Calculated properties

Crystal  Symmetry  Method  Mean atomic volume [A^3/atom]
PtGaSi2  P-1, No. 2  r2SCAN meta-GGA  17.3
CoAu2Te5  P-1, No. 2  r2SCAN+rVV10  26.9
YFe2C2  Fddd, No. 70  r2SCAN meta-GGA  11.1
ScTh3P2O3N  Imm2, No. 44  r2SCAN meta-GGA  18.8